First-principles data

ligand-dissociation step Mo((CH3)3CN)* ⟶ Mo* + (CH3)3CN* at the Mo(110) surface by rev-vdW-DF2 (remark: the saddle has no imaginary mode on a rigid slab; the barrier may be far too high, as the path may not begin at the reactant's lowest pose) => d_TS(Mo-N), breaking bond 2.94 Å, Bader charge on the adsorbate in the transition state (net) -0.90 e, ZPE(TS) − ZPE(reactant state) -0.02 eV